formula & space group & theory & result \\
\hline
monoclinic intermetallic Sc$_8$Ga$_2$Bi & C2/m & r²SCAN & elastic stiffness C11 91.0 GPa; elastic stiffness C12 60.9 GPa; elastic stiffness C13 36.0 GPa; elastic stiffness C22 96.7 GPa; elastic stiffness C23 42.4 GPa; elastic stiffness C33 135 GPa \\
Dy2Ru3Ge5 & Ibam & r²SCAN & Dy 5d contribution to N(E$_F$) in states per eV per Dy atom 0.12; Ru 4d contribution to N(E$_F$) in states per eV per Ru atom 0.21; Ge 4s contribution to N(E$_F$) in states per eV per Ge atom 0.010; Ge 4p contribution to N(E$_F$) in states per eV per Ge atom 0.086 \\
tetragonal intermetallic MgFeRh$_4$Ga$_2$ & P4/mmm & r²SCAN & reflectance at a wavelength of 450 nm 54 %; reflectance at a wavelength of 550 nm 54 %; reflectance at a wavelength of 633 nm 53 %; reflectance at a wavelength of 650 nm 53 % \\
orthorhombic intermetallic YCo$_2$Al$_5$ & Immm & r²SCAN & L* (CIELAB colour) 77; a* 0.00; colour coordinate b* 2; C*$_{ab}$ 2 \\